PBE+D3(BJ) gives LiInPCl (R3m) (remark: doubtful) a hole mass (harmonic mean over directions) of 0.319 m_e.